First-principles data

nickel(II) orthosilicate spinel, ε_biax = -1.6% in the (110) plane by PBEsol+SOC → magnetization M 0.57 Bohr magnetons per atom
Ag2LaSrAs2 (P-3m1) by PBEsol → mean atomic volume 23.6 Å³ per atom